| Formula | Symmetry | Theory | Remark | Highest Γ-point phonon frequency [cm-1] |
|---|---|---|---|---|
| SrY3Mg4 | P4/mmm | DFT (PBEsol) | without LO-TO splitting | 216 |
| InGaN₂ | R-3m | r2SCAN meta-GGA | without LO-TO splitting | 591 |
| Mg₃Lu₄Al | P4/mmm | SevenNet-0 (machine-learned potential) | without LO-TO splitting | 185 |
| TiCrAlC | P-3m1 | PET-OMat-S (machine-learned potential) | without LO-TO splitting | 681 |
| FePd₃Cu | Cmcm | DFT (PBEsol) | without LO-TO splitting | 246 |
| zinc-blende SnGe | - | PET-OMat-S (machine-learned potential) | without LO-TO splitting | 221 |
| Li₂SiTeO₆ | R3 | PET-OMat-S (machine-learned potential) | without LO-TO splitting | 703 |
| MgNbOsAl | F-43m | DFT (PBEsol) | without LO-TO splitting | 367 |